{"formula": "YTiGe4", "sg": "Amm2", "xc": "DFT (r2SCAN)", "imaginary part of the interband dielectric function at 3 eV": 19, "imaginary part of the interband dielectric function at 5 eV": 13}
{"formula": "orthorhombic Pd8SiZr2", "sg": "Immm, no. 71", "xc": "DFT (r2SCAN)", "imaginary part of the interband dielectric function at 3 eV": 20, "imaginary part of the interband dielectric function at 5 eV": 9.5}
{"formula": "ZrB", "sg": "Pnma", "xc": "DFT (r2SCAN)", "imaginary part of the interband dielectric function at 0.5 eV": 21, "imaginary part of the interband dielectric function at 0.75 eV": 15, "imaginary part of the interband dielectric function at 1 eV": 14, "imaginary part of the interband dielectric function at 1.25 eV": 15, "imaginary part of the interband dielectric function at 1.5 eV": 13, "imaginary part of the interband dielectric function at 2 eV": 14}
{"formula": "Zr2PtSi", "sg": "Amm2", "xc": "DFT (r2SCAN)", "imaginary part of the interband dielectric function at 0.5 eV": 44, "imaginary part of the interband dielectric function at 0.75 eV": 36, "imaginary part of the interband dielectric function at 1 eV": 30, "imaginary part of the interband dielectric function at 1.25 eV": 27, "imaginary part of the interband dielectric function at 1.5 eV": 27, "imaginary part of the interband dielectric function at 2 eV": 20}
{"formula": "tetragonal AuCa4In3", "sg": "P4/mmm, no. 123", "xc": "DFT (r2SCAN)", "imaginary part of the interband dielectric function at 3 eV": 7.2, "imaginary part of the interband dielectric function at 5 eV": 4.0}
{"formula": "cubic GaIrNb6", "sg": "Pm-3, no. 200", "xc": "DFT (r2SCAN)", "imaginary part of the interband dielectric function at 0.5 eV": 116, "imaginary part of the interband dielectric function at 0.75 eV": 54, "imaginary part of the interband dielectric function at 1 eV": 55, "imaginary part of the interband dielectric function at 1.25 eV": 66, "imaginary part of the interband dielectric function at 1.5 eV": 50, "imaginary part of the interband dielectric function at 2 eV": 33}
{"formula": "monoclinic FeSi2", "sg": "C2/m, no. 12", "xc": "DFT (r2SCAN)", "imaginary part of the interband dielectric function at 3 eV": 21, "imaginary part of the interband dielectric function at 5 eV": 24}
{"formula": "tetragonal GeNiV2", "sg": "P4/mmm, no. 123", "xc": "DFT (r2SCAN)", "imaginary part of the interband dielectric function at 0.5 eV": 46, "imaginary part of the interband dielectric function at 0.75 eV": 36, "imaginary part of the interband dielectric function at 1 eV": 31, "imaginary part of the interband dielectric function at 1.25 eV": 28, "imaginary part of the interband dielectric function at 1.5 eV": 27, "imaginary part of the interband dielectric function at 2 eV": 26}
{"formula": "tetragonal BiGe3Pd4Sr2", "sg": "P-4m2, no. 115", "xc": "DFT (r2SCAN)", "imaginary part of the interband dielectric function at 0.5 eV": 57, "imaginary part of the interband dielectric function at 0.75 eV": 49, "imaginary part of the interband dielectric function at 1 eV": 36, "imaginary part of the interband dielectric function at 1.25 eV": 25, "imaginary part of the interband dielectric function at 1.5 eV": 17, "imaginary part of the interband dielectric function at 2 eV": 11}
{"formula": "Mg5AgIn4", "sg": "P4/mmm", "xc": "DFT (r2SCAN)", "imaginary part of the interband dielectric function at 3 eV": 6.0, "imaginary part of the interband dielectric function at 5 eV": 1.2}
{"formula": "Y2AuZn3", "sg": "Fmmm", "xc": "DFT (r2SCAN)", "imaginary part of the interband dielectric function at 3 eV": 5.5, "imaginary part of the interband dielectric function at 5 eV": 7.9}
{"formula": "monoclinic Bi2In2PSr2", "sg": "C2/m, no. 12", "xc": "r2SCAN+rVV10", "imaginary part of the interband dielectric function at 0.5 eV": 35, "imaginary part of the interband dielectric function at 0.75 eV": 16, "imaginary part of the interband dielectric function at 1 eV": 14, "imaginary part of the interband dielectric function at 1.25 eV": 16, "imaginary part of the interband dielectric function at 1.5 eV": 14, "imaginary part of the interband dielectric function at 2 eV": 11}